Computed values

polar o-phase (Pca21) Hf₀.₅Zr₀.₅O₂ (001) layer between two grounded Si-terminated CoSi₂ (001) contacts, 8 cation planes thick, ordered alloy, fluorite-type CoSi2 strained to fit the film, abrupt single-domain model, polarization counted from cubic fluorite, with 1/2 O removed and 1/2 N added for each outermost cation at its top interface, polarized toward the top interface | RPBE on r²SCAN+rVV10 geometries (remark: not checked against measurements; the electrode is strained by up to 5.1%; includes any change in the interface's reconstruction) | energy change from the stoichiometric interface (relative to O2 and N2 at 0 K, uncorrected): 3.16 eV per O replaced